Simulation summary

Within DFT (PBEsol), HfO₅W in Pmn2₁ (-1% axial strain in the [100] direction) is found to have a unit-cell parameter a of 3.796 Å, a b-axis lattice constant of 3.905 Å, a c lattice constant of 13.28 Å, a mass density of 7.463 g cm⁻³, a mean nearest-neighbour (NN) spacing of 1.892 Å and a shortest W nearest-neighbour distance of 1.781 Å. Within DFT (PBEsol), α-cristobalite SiO2 in P41212 is found to have a unit-cell parameter a of 5.031 Å, a c lattice constant of 7.015 Å, a mass density of 2.247 g cm⁻³ and a mean nearest-neighbour (NN) spacing of 1.619 Å. Experiment gives it a = 4.971, c = 6.928 Å (α-cristobalite) and a density of 2.3 g/cm³ (cristobalite, tetragonal). GdCuSb2 in P4/nmm was studied in DFT (PBE), where its unit-cell parameter a equals 4.334 Å, its c lattice constant equals 9.947 Å, its mass density equals 8.254 g cm⁻³, its mean nearest-neighbour (NN) spacing equals 2.905 Å, its shortest Gd nearest-neighbour distance equals 3.193 Å and its maximum distance from Gd to its first-shell neighbors equals 3.306 Å. Within DFT (r2SCAN), B2 MgY in Pm3̄m is found to have a unit-cell parameter a of 3.812 Å, a mass density of 3.393 g cm⁻³ and a mean nearest-neighbour (NN) spacing of 3.301 Å. Measurements on it find a = 3.79 Å (CsCl type, 298 K). TaNbCN in Cm (at 4.5 GPa) was studied in DFT (PBE), where its unit-cell parameter a equals 7.708 Å, its b-axis lattice constant equals 2.990 Å, its c lattice constant equals 5.177 Å, its mass density equals 11.24 g cm⁻³, its mean nearest-neighbour (NN) spacing equals 2.223 Å and its shortest Nb nearest-neighbour distance equals 2.225 Å. ordered Sn₀.₅Ge₀.₂₅Si₀.₂₅O₂ in Cmmm was studied in DFT (PBEsol), where its unit-cell parameter a equals 6.362 Å, its b-axis lattice constant equals 6.491 Å, its c lattice constant equals 6.021 Å, its mass density equals 6.226 g cm⁻³, its mean nearest-neighbour (NN) spacing equals 1.865 Å and its shortest Sn nearest-neighbour distance equals 2.025 Å. Within DFT (PBE), BiNbO₄ in I4̄m2 (under 15 GPa pressure) is found to have a unit-cell parameter a of 3.922 Å, a c lattice constant of 11.49 Å, a mass density of 6.875 g cm⁻³, a mean nearest-neighbour (NN) spacing of 2.002 Å, a shortest O nearest-neighbour distance of 1.962 Å and a maximum distance from O to its first-shell neighbors of 2.162 Å. When BiNbO4 (phase not stated) at ambient pressure is measured, the density is 7.297 g/cm³ (from XRD lattice parameters). ordered WSe₁.₅Te₀.₅ in P3m1 was studied in rev-vdW-DF2, where its unit-cell parameter a equals 3.359 Å, its c lattice constant equals 13.35 Å, its mass density equals 9.323 g cm⁻³, its mean nearest-neighbour (NN) spacing equals 2.581 Å, its shortest W nearest-neighbour distance equals 2.549 Å and its maximum distance from W to its first-shell neighbors equals 2.719 Å.